Simulation summary

formula & space group & method & result \\
\hline
Zn2GaAl3 & P63/mmc & r2SCAN & average Bader volume per Zn atom 16.7 Å^3; average Bader volume per Ga atom 18.1 Å^3; average Bader volume per Al atom 14.0 Å^3 \\
ScPd₄In₃ & #139 & r2SCAN & average Bader volume per Sc atom 10.5 Å^3; average Bader volume per Pd atom 19.6 Å^3; average Bader volume per In atom 16.8 Å^3 \\
Sr₄IrO₆ & #167 & r2SCAN & average Bader volume per Sr atom 16.5 Å^3; average Bader volume per Ir atom 12.0 Å^3; average Bader volume per O atom 14.1 Å^3 \\
SrNiZn2 & Cmcm & r2SCAN & average Bader volume per Sr atom 20.6 Å^3; average Bader volume per Ni atom 18.0 Å^3; average Bader volume per Zn atom 20.7 Å^3 \\
CmIrO4 & P21/c & r2SCAN & average QTAIM atomic volume of Cm 16.5 Å^3; average Bader volume per Ir atom 11.7 Å^3; average Bader volume per O atom 11.9 Å^3 \\
ZrPdSi & P21/m & r2SCAN & average Bader volume per Zr atom 13.9 Å^3; average Bader volume per Pd atom 18.5 Å^3; average Bader volume per Si atom 16.9 Å^3 \\
FrCaP & #129 & r2SCAN+rVV10 & average Bader volume per Fr atom 44.5 Å^3; average Bader volume per Ca atom 15.2 Å^3; average Bader volume per P atom 45.5 Å^3 \\
C₈H₇BrO₃ & #14 & r2SCAN+rVV10 & average Bader volume per C atom 9.4 Å^3; average Bader volume per H atom 5.5 Å^3; average Bader volume per O atom 15.8 Å^3; average Bader volume per Br atom 33.7 Å^3 \\
NaPuMoO₄(SO₄) & #82 & r2SCAN+U & average Bader volume per Na atom 8.7 Å^3; average Bader volume per Pu atom 17.9 Å^3; average Bader volume per Mo atom 9.9 Å^3; average Bader volume per S atom 3.3 Å^3; average Bader volume per O atom 14.2 Å^3 \\
La₄Co₃CrO₁₂ & #2 & r2SCAN+U & average Bader volume per La atom 16.8 Å^3; average Bader volume per Co atom 7.1 Å^3; average Bader volume per Cr atom 7.2 Å^3; average Bader volume per O atom 10.9 Å^3 \\
K₂CeI₄Cl₂ & #12 & r2SCAN+rVV10 & average Bader volume per K atom 24.7 Å^3; average Bader volume per Ce atom 19.1 Å^3; average Bader volume per I atom 51.6 Å^3; average Bader volume per Cl atom 35.1 Å^3 \\
BaZn2P2 & P-3m1 & r2SCAN & average Bader volume per Ba atom 26.1 Å^3; average Bader volume per Zn atom 14.8 Å^3; average Bader volume per P atom 27.3 Å^3 \\
Ca₂FeN₂ & #62 & r2SCAN & average Bader volume per Ca atom 13.5 Å^3; average Bader volume per Fe atom 17.0 Å^3; average Bader volume per N atom 17.6 Å^3 \\
Cu2Ag3Au3 & Immm & r2SCAN & average Bader volume per Cu atom 11.6 Å^3; average Bader volume per Ag atom 15.7 Å^3; average Bader volume per Au atom 19.0 Å^3 \\
Y₆In₃O & #36 & r2SCAN & average Bader volume per Y atom 22.1 Å^3; average Bader volume per In atom 42.1 Å^3; average Bader volume per O atom 14.6 Å^3 \\
Pb₂ZnNpO₆ & #14 & r2SCAN+U & average Bader volume per Pb atom 20.2 Å^3; average Bader volume per Zn atom 8.9 Å^3; average Bader volume per Np atom 13.5 Å^3; average Bader volume per O atom 12.8 Å^3 \\
LaZnSbO & #166 & r2SCAN & average Bader volume per La atom 21.3 Å^3; average Bader volume per Zn atom 16.4 Å^3; average Bader volume per Sb atom 34.3 Å^3; average Bader volume per O atom 16.5 Å^3 \\
Sr₃Zn₄ & #71 & r2SCAN & average Bader volume per Sr atom 23.5 Å^3; average Bader volume per Zn atom 32.7 Å^3 \\
SrRh₂F₁₁ & #140 & r2SCAN & average Bader volume per Sr atom 17.1 Å^3; average Bader volume per Rh atom 10.0 Å^3; average Bader volume per F atom 14.5 Å^3 \\
PdCu6Au & P4/mmm & r2SCAN & average Bader volume per Pd atom 15.7 Å^3; average Bader volume per Cu atom 11.3 Å^3; average Bader volume per Au atom 17.9 Å^3 \\
Ba₂Pt₃ZnSn₄ & #115 & r2SCAN & average Bader volume per Ba atom 25.8 Å^3; average Bader volume per Pt atom 27.6 Å^3; average Bader volume per Zn atom 18.4 Å^3; average Bader volume per Sn atom 22.9 Å^3 \\
Ag₃Au₄Al₂ & #12 & r2SCAN & average Bader volume per Ag atom 15.9 Å^3; average Bader volume per Au atom 21.8 Å^3; average Bader volume per Al atom 8.1 Å^3 \\
La₂SF₄ & #136 & r2SCAN & average Bader volume per La atom 17.9 Å^3; average Bader volume per S atom 26.3 Å^3; average Bader volume per F atom 12.4 Å^3 \\
U(P₂S₆)₂ & #88 & r2SCAN+rVV10 & average Bader volume per U atom 19.0 Å^3; average Bader volume per P atom 10.3 Å^3; average Bader volume per S atom 28.9 Å^3 \\
Ac₃PtO₆ & #10 & r2SCAN & average Bader volume per Pt atom 19.9 Å^3; average Bader volume per Ac atom 21.3 Å^3; average Bader volume per O atom 14.1 Å^3 \\
Zr₂Ta & #12 & r2SCAN & average Bader volume per Zr atom 20.1 Å^3; average Bader volume per Ta atom 24.5 Å^3 \\
C₁₂H₁₅NO₂ & #4 & r2SCAN+rVV10 & average Bader volume per C atom 9.2 Å^3; average Bader volume per H atom 6.2 Å^3; average Bader volume per O atom 14.8 Å^3; average Bader volume per N atom 10.9 Å^3 \\
Ga₂SnSe₄ & #66 & r2SCAN+rVV10 & average Bader volume per Ga atom 13.6 Å^3; average Bader volume per Sn atom 24.4 Å^3; average Bader volume per Se atom 31.1 Å^3 \\
NaMnS₂ & #31 & r2SCAN & average Bader volume per Na atom 9.1 Å^3; average Bader volume per Mn atom 10.7 Å^3; average Bader volume per S atom 28.1 Å^3 \\
HfCo₃Si₂ & #12 & r2SCAN & average Bader volume per Hf atom 13.0 Å^3; average Bader volume per Co atom 12.6 Å^3; average Bader volume per Si atom 12.4 Å^3 \\
NaTl₂ScI₆ & #146 & r2SCAN+rVV10 & average Bader volume per Na atom 9.8 Å^3; average Bader volume per Tl atom 35.5 Å^3; average Bader volume per Sc atom 11.4 Å^3; average Bader volume per I atom 49.9 Å^3 \\
MgIrP & #14 & r2SCAN & average Bader volume per Mg atom 5.7 Å^3; average Bader volume per Ir atom 24.3 Å^3; average Bader volume per P atom 16.4 Å^3 \\